DFT results

Formula & Symmetry & System & Theory & Remark & Result \\
\hline
MoNi8 & I4/mmm & (100) surface, 7.4 Å film & AM05 & - & net spin moment 0.24 Bohr magnetons per atom \\
CuHg₂GaTeS₃ & Cm & - & TM & doubtful: it includes the strain energy of another functional's geometry & enthalpy of formation -0.26 eV/atom \\
WAlO₄ (tungsten aluminum oxide) & C2/m & Pb substitutional on Al (PbAl), 1 in 6 & r²SCAN & - & ΔE_sub 7.72 eV \\
tin(IV) oxide & - & 2D form & GGA-PBEsol & - & computed largest eigenvalue gap in the neighborhood of the Fermi level 2.844 eV; computed HOMO-LUMO energy gap ΔEHL 2.844 eV \\
AuCuGa₂O₄ (gold copper gallium oxide) & P6̄m2 & (112̄0) face, 7.5 Å film & r²SCAN & - & ionisation energy 4.70 eV \\
Rh2Co3 & R-3m & - & MS-PBEl & - & average DOS within approximately ±0.2 eV of the Fermi level 0.913 states/eV per atom; electron spin polarization in an energy window around EF -55.21 %; largest on-site spin moment 2.102 μ_B \\
Fr₂Te₃ (francium telluride) & Cmc2₁ & (110) face, 20.8 Å film & HSE12 & - & computed Eg (direct) 1.702 eV \\
CdGa₂HfO₆ (cadmium gallium hafnium oxide) & P3̄m1 & - & r²SCAN & - & cell volume per atom 11.7 Å3/atom \\
FeAl & Pm-3m & Ru substituting for Al, 1 in 16 & PBEsol+DMFT & - & max. long-lived d moment (PM state) 0.562 μ_B; maximum equal-time d-shell moment 1.755 μ_B \\
Cu2CdGeS3Te & Cm & Pd substituting for Cu, 1 in 8 & GGA-PBEsol & - & ΔE_sub 0.55 eV \\
Sc2NiGa & P4/mmm & (110) surface, 4.5 Å film & GGA-PBEsol & - & average DOS within approximately ±0.2 eV of the Fermi level 1.363 states/eV per atom \\
intermetallic AgCu₃Al₆ & P3m1 & Si substitutional on Al (SiAl) (site 2 of 6), 1 in 18 & LDA & doubtful: it includes the strain energy of another functional's geometry & ΔE_sub 0.86 eV \\
La₄NS₃Cl₃ & P6₃mc & Ge substitutional on N (GeN), 1 in 4 & GGA-PBEsol & - & total spin moment ms of the cell 1 μ_B; largest on-site spin moment 0.318 μ_B \\
intermetallic Co₃Ag₃Cu(112̄0) surface & R3m & 5.3 Å film & GGA-PBEsol & - & surface energy γ 1.54 J/m2 \\
In2GaV3C3Ge3 & - & sheet & MS2 & doubtful: it includes the strain energy of another functional's geometry & enthalpy of formation 0.34 eV/atom \\
intermetallic MgSc₂In & Fm3̄m & neutral Mg monovacancy (VMg), 32-atom cell, from the pure elements & r²SCAN & - & E_f 0.95 eV \\
intermetallic TiNi₂Al₅ & I4/mmm & neutral C at an interstitial site (Cᵢ), 32-atom cell, from the pure elements & GGA-PBEsol & - & E_f 0.59 eV \\
Ta2NbW3 & Cmmm & neutral Nb-on-W antisite (next to 2 Nb and 6 Ta), 36-atom cell & SCAN+rVV10 & - & average DOS within approximately ±0.4 eV of the Fermi level 0.739 states/eV per atom \\
hexagonal magnesium diboride & - & Zr substitutional on Mg (ZrMg), 4.17% Zr & r²SCAN & - & lattice parameter a 3.073 Å; length of lattice vector c 3.516 Å; mean dopant-site bond length (CN = 12) 2.503 Å; volumetric strain based on volume per atom 0.465 % \\
In₇GaAsSb₇ & P1 & neutral In monovacancy (VIn) (site 1 of 7), 48-atom cell, from the pure elements & BEEF-vdW & doubtful: it includes the strain energy of another functional's geometry & E_f 1.11 eV \\
PtNi3Ge2 & P4mm & - & HISS & - & C33 365.5 GPa; C44 51.31 GPa; polycrystalline Poisson's ratio ν (Hill average) 0.369 \\
BaCrSeO₆ & C2 & neutral Cu at an interstitial site (Cuᵢ), 27-atom cell & PBEsol+SOC & - & total spin moment ms of the cell 7.001 μ_B; largest on-site spin moment 2.631 μ_B; largest single-atom μ_orb (magnitude) 0.041 μ_B \\
intermetallic Ta₄Rh₅In(110) surface & P4/mmm & 8.1 Å film & HSE & - & WF 4.48 eV \\
Hf₄IrAs (hafnium iridium arsenide) & P4/mcc & (101) face, 6.3 Å film & LDA & - & average DOS within approximately ±0.2 eV of the Fermi level 0.973 states/eV per atom \\